First-principles data

Formula & Space group & System & Theory & Result \\
\hline
(001)-oriented LaPS surface & Pnma & - & DFT-r2SCAN & ionization potential (IP) 5.1 eV \\
V3Te4 & C2/m & - & r²SCAN, harmonic & lowest zone-center optical phonon frequency from r2SCAN (imaginary modes shown as negative) -24 1/cm; highest optical phonon frequency at the Gamma point calculated with r2SCAN without LO/TO splitting 229 1/cm; lowest r2SCAN phonon frequency at zone-boundary points q = G/2 (negative if imaginary) -39 1/cm; frequency of the most unstable phonon mode from r2SCAN (negative, or 0 if all modes are stable) -39 1/cm; highest lattice vibrational frequency from the r2SCAN meta-GGA 229 1/cm \\
LuZn3P3 & P6_3/mmc & gap: HSE06, wavelength: 589, thickness: 500 & DFT-r2SCAN & calculated Kane energy at the minimum direct band gap 0.01 eV \\
Sn2S3 (tin sesquisulfide) & P-3m1 & (0001) slab & r²SCAN+rVV10 & E_surf 0.2 J m-2 \\
LaPd2Al2 & P4/nmm & - & DFT-r2SCAN & hyperbolic bandwidth 0.00 eV; metric chroma (C*) 10; lightness in CIE L*a*b* colour space 82; CIELAB red–green component -1; CIE b* 10; lowest plasma energy Ep over electric-field directions 2.76 eV \\
Sc2Pt4Al3 & Cmce & (130) surface & DFT-r2SCAN & E_surf 1.7 J m-2 \\
PbLu2S4 & Pnma & - & G0W0 with spin-orbit coupling & calculated band gap Eg 2.9 eV \\
(101)-oriented Sc5GeSe5 surface & C2/m & - & r²SCAN+rVV10 & E_surf 0.8 J m-2 \\
apatite-type strontium fluorovanadate & - & temperature: 300, grain: 20 & Boltzmann equation in r²SCAN & average phonon linewidth-to-frequency ratio at 300 K from the Boltzmann transport equation with r2SCAN 8.17 % \\
Cu2SiSe3 & Cc & - & AMSET without the carriers' screening of phonons (r²SCAN's bands fitted to HSE06's, with spin-orbit coupling) & Fröhlich scattering fraction for holes in the impurity-free crystal at 600 K 90 %; ratio of the maximum p-type power factor along the best axis to the worst-axis power factor at the same carrier concentration (AMSET, 600 K) 3.5; maximum p-type power factor along the best axis at 600 K from AMSET 40.5 μW/(cm K²); electrical conductivity σ computed with AMSET for 10¹⁹ cm⁻³ hole doping at 600 K 37 S/cm; μh (p = 10¹⁹ cm⁻³, 600 K, AMSET) 23 cm² V⁻¹ s⁻¹ \\
Ca4PBr5 & C2/m & - & DFT-r2SCAN & ρ_calc 3.19 g/cm^3; energy relative to competing phases 2 meV/atom; cohesive energy 3.97 eV/atom \\
Li2Ta4O11 & R-3c & - & DFT-r2SCAN & ρ_calc 7.43 g/cm^3; energy relative to competing phases 31 meV/atom; cohesive energy 6.88 eV/atom \\